First-principles data

| Compound | Symmetry | System | Theory | Remark | Formation energy [eV per atom] |
|---|---|---|---|---|---|
| CrCoGe | P63/mmc | - | mBEEF | doubtful | -0.15 |
| Ge2In2S5 | P-3m1 | - | hybrid DFT (HSE06) | doubtful: it includes the strain energy of another functional's geometry | -0.39 |
| Ca4Te3S | Pm-3m | - | PET-OMat-S (machine-learned potential) | - | -1.70 |
| B5P2BiSb2 | R3m | - | vdW-DF3-opt1 | doubtful: it includes the strain energy of another functional's geometry | 0.29 |
| ordered HgBeSe0.5Te1.5 | P3m1 | - | LAK | - | -0.12 |
| ScLaRu2O6 | C2/m | - | mBEEF | doubtful: it includes the strain energy of another functional's geometry | -2.03 |
| HfVAg | P4/nmm | - | PET-OMAD-S (machine-learned potential) | - | -0.02 |
| ordered W0.75Mo0.25Mn2 | P3m1 | - | DFT-LDA | doubtful: it includes the strain energy of another functional's geometry | -0.14 |
| V5RhIn2 | P-4m2 | - | MS2 | doubtful: it includes the strain energy of another functional's geometry | -0.06 |
| Cs2WBr4I2 | I4/mmm | - | DFT (r2SCAN) | - | -1.23 |
| BaAsBS4 | C2/m | - | DFT (PBEsol) | - | -0.89 |
| Ti5Pt4Au | P4/mmm | - | hybrid DFT (HSE06) | - | -0.85 |
| PbSn2HgSe4 | Imma | Imma order with 62% unlike pairs | DFT-LDA | doubtful: it includes the strain energy of another functional's geometry | -0.35 |
| Sc5PSe4 | I4/m | - | DFT (r2SCAN) | - | -1.84 |
| IrIn6O12 | R-3 | - | DFT (r2SCAN) | - | -1.57 |
| ordered Mg0.5Cd0.5GeO2 | Pmm2 | - | hybrid DFT (HSE06) | - | -1.32 |
| Y2Ni4AlSi3 | P-4m2 | - | r²SCAN-L | - | -0.79 |
| BaPbIrGe2 | I4mm | - | DFT (r2SCAN) | - | -0.47 |
| B2PN | I-42d | - | PBEsol+D3(BJ) | - | -0.56 |
| MnNi6Ga | P-6m2 | - | DFT (PBEsol) | - | -0.17 |
| Ga4S2Se3Te | Pm | - | r²SCAN+D3(BJ) | - | -0.55 |
| Ta7W | Cmmm | - | PET-MAD-S 1.6 (machine-learned potential) | - | -0.02 |
| ordered Mg0.4Hg0.6S | I-4m2 | - | PET-OMAD-S (machine-learned potential) | - | -0.68 |
| PtNi3Ge4 | Pm | - | DFT (r2SCAN) | - | -0.33 |